DFT results

MnO2 (space group P42nm), at 8 GPa / r2SCAN / net spin moment: 0.00 μ_B/atom
AuCuSn2 (space group P-3m1) / PBE / density of states N(E) averaged over approximately EF ± 0.2 eV: 0.340 states/eV per atom / average Fermi velocity: 11.25 10⁵ m/s / G_VRH: 25.30 GPa / VRH Young's modulus: 68.34 GPa / elastic stiffness constant C11: 98.34 GPa / elastic stiffness constant C12: 69.09 GPa
GeHfO6Zn2 (space group R3) / PBE / density: 7.282 g/cm³ / average nearest-neighbor distance ⟨dNN⟩: 1.959 Å / unit cell dimension a: 5.201 Å / cell length c: 13.95 Å / average distance from the Ge site to its 6 nearest neighbors: 1.934 Å
GeO8Ti3 (space group P312) / LDA / calculated energy band gap: 3.47 eV
HgSTeZn (space group R3m), at a pressure of 8 GPa / PBE / unit cell dimension a: 4.127 Å / cell length c: 20.10 Å / density: 7.152 g/cm³ / average nearest-neighbor distance ⟨dNN⟩: 2.397 Å / minimum distance from Te to its nearest neighbors: 2.542 Å / longest Te–X distance (X = first-shell neighbor): 2.720 Å
CdGeHfMgO6 (space group R3) / r2SCAN / hole conductivity effective mass (directional harmonic mean): 2.007 m0
alpha-CsPbI3 (space group Pm-3m), at 1 GPa / PET-MAD-S 1.6+D3(BJ) (machine-learned potential) / lowest Γ-point phonon frequency excluding acoustic modes (imaginary reported as negative): 12.34 1/cm
Ca2N2Zn (space group I4/mmm), uniaxial strain ε = -2.4% along [110] / PBE (remark: without LO-TO splitting) / highest phonon wavenumber at q = 0 (without LO–TO splitting): 653 1/cm